Computed values

## Co₄Ni₃ intermetallic [Immm, no. 71], (110) facet, 10.0 Å slab
r²SCAN results
DOS near EF (about ±0.2 eV): 0.844 states/eV per atom
spin polarisation in the vicinity of the Fermi level: -68.06 %
maximum spin magnetic moment on a single atom: 2.038 μB

## Pd8AuIn2 [Immm], (001) surface, 12.0 Å film
r²SCAN results
DOS near EF (about ±0.2 eV): 0.673 states/eV per atom

## Ag₃Cu intermetallic [P-6m2, no. 187], (11-20) facet, 5.6 Å slab
r²SCAN results
DOS near EF (about ±0.2 eV): 0.362 states/eV per atom

## SrCa₂Pd₂ intermetallic [P4/mbm, no. 127], (100) facet, 7.9 Å slab
HSE results
remark: doubtful
DOS near EF (about ±0.2 eV): 0.330 states/eV per atom

## Hf2PdNi3Al2 [P3m1], (11-20) surface, 6.1 Å film
r²SCAN results
DOS near EF (about ±0.2 eV): 0.803 states/eV per atom

## NbV₂Ga₂ intermetallic [C2/m, no. 12]
GGA-PBEsol results
DOS near EF (about ±0.2 eV): 0.579 states/eV per atom
GH: 70.32 GPa
Young's modulus (Voigt–Reuss–Hill average): 184.5 GPa
Poisson's ratio (Hill): 0.312
longitudinal sound velocity vl (polycrystalline): 5.818 km s⁻¹
polycrystalline transverse sound velocity: 3.042 km s⁻¹

## Mg₃Y₃AuCu₂ intermetallic [P-62m, no. 189]
rev-vdW-DF2 results
DOS near EF (about ±0.2 eV): 0.859 states/eV per atom

## TiRhPtAu [I-4m2]
GGA-PBEsol results
DOS near EF (about ±0.2 eV): 0.530 states/eV per atom
Fermi-surface average of vF: 4.150 10⁵ m/s
GH: 89.10 GPa
Young's modulus (Voigt–Reuss–Hill average): 237.0 GPa
second-order elastic constant C11: 286.2 GPa
second-order elastic constant C12: 209.2 GPa

## AuAg₃ intermetallic [Cmcm, no. 63], (001) facet, 4.7 Å slab
GGA-PBEsol results
DOS near EF (about ±0.2 eV): 0.273 states/eV per atom

## HfWO₄ (hafnium tungsten oxide) [P4/nmm, no. 129], (100) facet, 7.1 Å slab
r²SCAN results
remark: doubtful: the cells may differ in a second way, such as a distortion that only some of them made, so their differences needn't come from the stated change
DOS near EF (about ±0.2 eV): 0.231 states/eV per atom

## HgSbAs [P3m1]
HSE results
DOS near EF (about ±0.2 eV): 0.240 states/eV per atom
Fermi-surface average of vF: 8.454 10⁵ m/s

## FeIrPt₆ intermetallic [I4/mmm, no. 139], (100) facet, 3.9 Å slab
r²SCAN results
DOS near EF (about ±0.2 eV): 1.290 states/eV per atom
spin polarisation in the vicinity of the Fermi level: -2.22 %

## ZrNiSi [P4/nmm], (001) surface, 6.3 Å film
r2SCAN+rVV10 results
DOS near EF (about ±0.2 eV): 0.415 states/eV per atom

## Mg₄NiAu₂ intermetallic [R-3m, no. 166], (10-10) facet, 5.2 Å slab
DFT-LDA results
DOS near EF (about ±0.2 eV): 0.476 states/eV per atom

## PtNiZn₃ intermetallic [C2/c, no. 15], (001) facet, 6.4 Å slab
HSE results
DOS near EF (about ±0.2 eV): 0.340 states/eV per atom

## L1₂-ordered Pt₃Ag
GGA-PBEsol results
DOS near EF (about ±0.2 eV): 0.875 states/eV per atom